Task: estimate the DFT (r2SCAN) result for substitutional titanium on the hafnium site paired with fluorine at an interstitial site in monoclinic HfO2 in P21/c (in its lowest form at each charge) (remark: the pair may not be bound; the supercell may bias an open shell's anisotropy; not checked against measurements).
Answer: algebraically smallest eigenvalue of Pij, the elastic dipole tensor, in the -3 charge state with EF at the valence-band edge (positive if the crystal expands) 1.5 eV, intermediate principal value of the force dipole tensor (elastic dipole, positive for dilation of the crystal) in the -3 charge state, EF at the valence band top 8.8 eV and largest eigenvalue of the defect force-dipole tensor at charge -3, with the Fermi level at the valence band edge (positive when the defect expands the lattice) 13.9 eV

Q: What does r²SCAN+rVV10 with HSE06 band edges give for chlorine at an interstitial site in 1T-HfS2 (remark: a lower state may be missing; the guest may have taken a host atom's site)?
A: The transition level ε(+1/-1) measured from the VBM is 1.35 eV and the transition level ε(+1/-1) measured down from the CBM is 0.51 eV.